{"compound": "CaCsI2Br", "space_group": "Pmmm, #47", "system": "(001)-plane biaxial strain: -2%", "method": "RPBE", "cell volume per atom [A^3/atom]": 47.0}
{"compound": "Zr2SrBaO6", "space_group": "Amm2, #38", "system": "(001)-plane biaxial strain: +3.6%", "method": "SevenNet-0 (machine-learned potential)", "cell volume per atom [A^3/atom]": 15.8}
{"compound": "SbGa4AlN6", "space_group": "P3m1", "method": "GGA-PBE", "cell volume per atom [A^3/atom]": 12.5}
{"compound": "PbSi7C8", "space_group": "P3m1, #156", "system": "uniaxial strain ε = +1.5% along [0001]", "method": "GFN1-xTB (tight binding)", "cell volume per atom [A^3/atom]": 12.1}
{"compound": "NiNa2SiO4", "space_group": "Pc, #7", "method": "PBE+U", "cell volume per atom [A^3/atom]": 13.0}
{"compound": "Ga2Al3", "space_group": "C2/m", "system": "-1.2% biaxial strain in the (001) plane", "method": "GGA-PBE", "cell volume per atom [A^3/atom]": 17.1}
{"compound": "CdSnO2", "space_group": "P21/m", "system": "at 4 GPa", "method": "GGA-PBE", "cell volume per atom [A^3/atom]": 16.7}
{"compound": "Sn4Si4C5Ge3", "space_group": "P3m1, #156", "method": "DFT-LDA", "cell volume per atom [A^3/atom]": 16.4}